DFT results

tetragonal CaMgTe2 (#123)
functional: optB88-vdW
ΔE_mix vs. Fm-3m CaTe and Fm-3m MgTe: 40.75 meV/atom